Computed values

Formula	Symmetry	Theory	Average volume per atom [Å^3/atom]
Rh₃InGe₂	P6₃/mmc, No. 194	r2SCAN	15.7